DFT results

elementary step MoOF3* + * → MoF3* + O* on Mo(111) / optB88-vdW//rev-vdW-DF2 (remark: the same calculation in rev-vdW-DF2 missed its lab check) / forward activation barrier from the adsorbed reactant 0.69 eV
surface reaction CHNH2* → CNH2* + H* on the Si-terminated IrSi(011) surface (axes b < a < c) / RPBE//rev-vdW-DF2 / forward activation barrier from the adsorbed reactant 1.11 eV
the reaction ScCl3* → ScCl2* + Cl* on Al/Sc-terminated Al3Sc(111) precovered with 10.3 H per nm², 1.16 nm² cell / optB88-vdW//rev-vdW-DF2 (remark: the same calculation in rev-vdW-DF2 missed its lab check on clean surfaces' barriers; the barrier may be far too high, as the path may not begin at the reactant's lowest pose; the layer rearranges into a higher form than its reference, and a lower one may exist) / forward activation barrier from the adsorbed reactant 0.82 eV / transition-state energy referenced to the vapor-phase reactant -1.83 eV / change in apparent activation energy relative to the clean surface, both measured from the gas phase 0.51 eV
the reaction BF2* → BF* + F* on Rh(211) / rev-vdW-DF2 (remark: this method missed its lab check) / forward activation barrier from the adsorbed reactant 0.82 eV